cadmium cyanamide (R3̄m, No. 166), (011̄2)-oriented surface; r²SCAN+rVV10; χ (semilocal DFT) 2.50 eV; E_vac − E_VBM (semilocal DFT) 5.25 eV
ZrSnO4 (Cmmm); r²SCAN; E_f -2.77 eV atom⁻¹